MgAl2Sb4I8 (space group P-3m1), (0001) surface | r2SCAN+rVV10 | IP: 4.99 eV
CsNdTe2 (space group R-3m), (10-14) surface | r2SCAN+rVV10 (remark: 4f levels left out) | IP: 4.50 eV